DFT results

- Pb6SSe4Te (space group P3m1): MVS (remark: doubtful) reciprocal of the direction-averaged inverse hole effective mass 0.121 m_e
- triclinic AgCuCdGeSeS3 (space group P1): SOGGA (remark: doubtful: the gap is so narrow that the bands may be inverted) reciprocal of the direction-averaged inverse hole effective mass 0.186 m_e
- BaSr2Sc4O9 (space group R-3m): r2SCAN reciprocal of the direction-averaged inverse hole effective mass 1.298 m_e, maximum zone-centre vibrational frequency of the computational cell 753.3 cm^-1
- hexagonal RbAcS2 (space group P63/mmc): EV93 reciprocal of the direction-averaged inverse hole effective mass 2.780 m_e
- orthorhombic ordered Hg0.2Cd0.8Se0.8Te0.2 (space group Imm2): r2SCAN reciprocal of the direction-averaged inverse hole effective mass 0.173 m_e
- Cd2ZrO4 (space group Pbam): PBEsol (remark: doubtful) reciprocal of the direction-averaged inverse hole effective mass 1.175 m_e
- tetragonal In3BP4 (space group P-4m2): r2SCAN reciprocal of the direction-averaged inverse hole effective mass 0.183 m_e
- orthorhombic LiTlSSe (space group I212121): BLYP reciprocal of the direction-averaged inverse hole effective mass 0.438 m_e